compound; symmetry; method; result
CsCl-type RbBr; Pm-3m; r2SCAN+rVV10 shifted to the HSE06 gap; "photon energy hν at the 10 per micron onset of direct absorption 6.49 eV; direct-transition absorption coefficient α(589 nm) 0.00 per μm; ideal solar conversion efficiency of a 0.5 micron thick PV cell without phonon-assisted absorption 0.0 %"
Y2Si(PO4)2(P2O7); P2_12_12; r2SCAN shifted to the HSE06 gap; "photon energy hν at the 1 per micron onset of direct absorption 8.36 eV; calculated E_onset − Eg 0.80 eV; photon energy hν at the 10 per micron onset of direct absorption 8.53 eV; direct-transition absorption coefficient α(589 nm) 0.00 per μm; ideal solar conversion efficiency of a 0.5 micron thick PV cell without phonon-assisted absorption 0.0 %"
LiBaGaO3; Cmcm; r2SCAN; "electron effective mass along c 0.48 m0; me*[100] 0.52 m0; electron effective mass along [010] 0.76 m0"
PbCl4; C2/c; r2SCAN+rVV10; "hole mass mh at 15 degrees from [101] 2.7 m0; mh* along b 3.0 m0; hole mass mh at 6 degrees from [10−1] 3.7 m0"
RbCoVCl6; C2; r2SCAN+U+rVV10; "m* of holes at 21° from the a-axis 6.2 m0; mh* along b 9.3 m0; hole mass mh at 19 degrees from [101] 14 m0"
Cm2Cu2I; P-6m2; r2SCAN+rVV10; "first-neighbor distance r(Cu–Cu) 2.39 Å; nearest-neighbour distance d(Cm–Cu) 2.95 Å; nearest-neighbour distance d(Cm–I) 3.43 Å"
BaCo(CO3)2; P-1; r2SCAN+U; "average Bader volume of Ba 24.0 Å³; average Bader volume of Co 9.2 Å³; average Bader volume of C 3.4 Å³; average Bader volume of O 14.1 Å³"
Mo(PO4)F; C2/m; r2SCAN+U shifted to the HSE06 gap; "calculated E_onset − Eg 0.21 eV; photon energy hν at the 10 per micron onset of direct absorption 3.64 eV; direct-transition absorption coefficient α(589 nm) 0.00 per μm; ideal solar conversion efficiency of a 0.5 micron thick PV cell without phonon-assisted absorption 12.5 %"
Y3PdAl5; P-62m; r2SCAN; "L* value 78; CIE a* -1; yellowness (b*) 1; CIELAB chroma C* 2"
Sr2HfMoO6; P2_1/c; r2SCAN+U; "stiffness matrix element C44 81.1 GPa; stiffness matrix element C55 73.9 GPa; stiffness matrix element C66 91.3 GPa; stiffness matrix element C15 0.2 GPa; stiffness matrix element C25 0.6 GPa; stiffness matrix element C35 -2.8 GPa"
Sc4SiTeSe2; P2/m; r2SCAN; volume 21.8 Å^3/atom
Sr2MnSnCl8; P2/m; r2SCAN+U+rVV10; magnetic moment per atom 0.00 μ_B/atom